DFT results

GaAl [Aem2]
functional: PBE
cell length a: 4.564 Å
b: 4.506 Å
unit cell dimension c: 7.804 Å

WSeTe [P6₃mc], nanosheet, layer count 2
functional: rev-vdW-DF2
remark: doubtful
conduction band minimum below the vacuum level: 4.68 eV

CdHgS₂ [P3m1], (112̄0) slab, 4.2 Å thick film
functional: PBE+D3(BJ)
VBM depth below vacuum: 6.03 eV

SnF₄ (stannic fluoride) [I4/mmm], nanosheet, 1 ML
functional: r2SCAN+D3(BJ)
VBM depth below vacuum: 11.22 eV

C54-titanium disilicide, (100) slab, 6.0 Å thick film
functional: PBEsol
remark: doubtful: it includes the strain energy of another functional's geometry
surface energy γ: 2.39 J/m²

AlIn₃As₂Sb₂ [Fmm2]
functional: PBEsol
formation energy per atom: -0.15 eV atom⁻¹

Hf2Zr2N3 [R3m], W substituting for Hf (6-fold site), 1 in 8
functional: PBE
cell length a: 3.220 Å
unit cell dimension c: 31.70 Å
average bond length at the dopant site (6 nearest neighbors): 2.243 Å
lattice volume change on a per-atom basis: -0.777 %

Mn₈Ru₄SiGe₃ [P4̄3m]
functional: vdW-DF
remark: doubtful: the average over energy may be far from the value at the Fermi level itself, and can even change the other way
near-E_F spin polarization: 79.27 %

PdPtTe2 [P-3m1]
functional: PBEsol
V/N: 21.2 Å3/atom

MgCd₂Zn₃O₆ [P3m1], neutral zinc vacancy defect (VZn) (site 1 of 3), pure-element reservoirs, 36-atom supercell
functional: PBEsol
remark: doubtful: it includes the strain energy of another functional's geometry
E_f: 6.24 eV

PbTiO₃ (lead(II) titanate) [P4mm], neutral lead vacancy defect (VPb), 30 atoms/cell
functional: LDA
average nearest-neighbor outward relaxation at the defect site: 0.191 Å
maximum host-atom displacement: 0.544 Å

RuIrSi₄ [R3̄m], (112̄0) slab, 5.7 Å thick film
functional: PBEsol
electron work function: 4.84 eV

AgCuAl₂ [R3m], (112̄0) slab, 4.3 Å thick film
functional: PBEsol
electron work function: 4.05 eV

HfZr [P6̄m2], neutral zirconium vacancy defect (VZr), 36-site supercell, μ_Hf at the Hf-rich limit
functional: r²SCAN
E_f: 2.41 eV

Ge₅SiN₈ [F4̄3m]
functional: PBEsol
incompressibility: 257 GPa

Ge₂SbGaTe₅ [P3m1], neutral tellurium vacancy defect (VTe) (next to 3 Ga and 3 Ge), 36 atoms/cell
functional: rev-vdW-DF2
density of states within about 0.4 eV of the Fermi energy: 0.299 states/eV per atom

HfTiO₄ (hafnium titanate) [P4̄2₁m], (100) slab, 7.1 Å thick film
functional: PBE
surface energy γ: 0.93 J/m²

TaNbN₂ [Pmm2], antimony on the tantalum site (SbTa), 25% antimony, -1% biaxial epitaxial strain on (010), i.e. {11-20} referred to the hexagonal parent cell
functional: PBEsol
density of states within about 0.4 eV of the Fermi energy: 0.127 states/eV per atom

PbCdSSe [R3m]
functional: HSE06@PBE
theoretical band gap: 1.23 eV

Ti₃Ta₂NbC₆ [C2/m], (100) slab, 9.3 Å thick film
functional: PBE
surface energy γ: 3.54 J/m²

Ge₄TeSe₃, nanosheet
functional: HSE06
conduction band minimum below the vacuum level: 3.27 eV

Ge3Si5 [Pm], As substituting for Si (site 1 of 5), 20% As
functional: PBEsol
theoretical electronic gap between occupied and empty levels: 0.000 eV

rhombohedral KNbO3 [R3m], Ca substituting for K, 1 in 7
functional: PBEsol
remark: doubtful
substitution energy: -2.02 eV

Cs₂Ni₃Se₄ [Fmmm]
functional: SevenNet-0 (machine-learned potential)
formation energy per atom: -0.66 eV atom⁻¹